Calculated properties

AgCu2Sc3Se6 (P31m, trigonal), temperature: 300 / DFT-r2SCAN / κ_L along the highest-κ direction at 300 K (r2SCAN, BTE): 0.95 W/(m·K) / lattice contribution to the thermal conductivity at 300 K (directional average, single isotope per element, r2SCAN + BTE): 0.87 W/(m·K) / four-phonon (4ph) share of scattering among the phonons responsible for heat transport at 300 K from the Peierls–Boltzmann equation in r2SCAN: 14.0 % / cutoff MFP giving half of the total lattice thermal conductivity at 300 K by the BTE with the r2SCAN meta-GGA: 22.2 nm / aa component of the lattice thermal conductivity tensor at 300 K (BTE with r2SCAN force constants): 0.95 W/(m·K) / b-axis lattice thermal conductivity at 300 K from the Boltzmann transport equation with r2SCAN: 0.95 W/(m·K)
Ga3AlN4 (P63mc, hexagonal), temperature: 300 / DFT-r2SCAN / κ_L along the highest-κ direction at 300 K (r2SCAN, BTE): 142.89 W/(m·K) / lattice contribution to the thermal conductivity at 300 K (directional average, single isotope per element, r2SCAN + BTE): 148.36 W/(m·K) / four-phonon (4ph) share of scattering among the phonons responsible for heat transport at 300 K from the Peierls–Boltzmann equation in r2SCAN: 2.8 % / cutoff MFP giving half of the total lattice thermal conductivity at 300 K by the BTE with the r2SCAN meta-GGA: 655.4 nm / aa component of the lattice thermal conductivity tensor at 300 K (BTE with r2SCAN force constants): 135.65 W/(m·K) / b-axis lattice thermal conductivity at 300 K from the Boltzmann transport equation with r2SCAN: 135.65 W/(m·K)